Calculations on YFeB2O6 [#148] with DSH (remark: not the ground state) yield a magnetic moment per atom of 0.5 μB per atom.

With PBEsol, we obtain for MnPtNi4 [Cmmm] (+1.5% uniaxial strain along [100]) a magnetic moment per atom of 1.0 μB per atom.

Calculations on MgNi2O3 [#12] with r²SCAN yield a magnetic moment per atom of 0.0 μB per atom.

Calculations on MgMn6Se5Te2 [#160] with HSE06 (remark: not the ground state) yield a magnetic moment per atom of 2.1 μB per atom.

Calculations on Cu2InO4 [#88] with HSE06 yield a magnetic moment per atom of 0.1 μB per atom.

With LDA+U, we obtain for Cd2CuZnO4 [#111] a magnetic moment per atom of 0.1 μB per atom.

Calculations on Ba2SrNiO4 [#15] with r²SCAN yield a magnetic moment per atom of 0.2 μB per atom.

Calculations on CaMnCr4Se8 [#216] (under uniaxial strain of +1% in the [111] direction, other dimensions fixed) with HLE16 yield a magnetic moment per atom of 1.2 μB per atom.